r²SCAN run on lead zirconium tin oxide Pb2ZrSnO6 (Pmm2), under uniaxial strain of +1.5% in the [100] direction, other dimensions fixed finished: theoretical direct band gap = 3.203 eV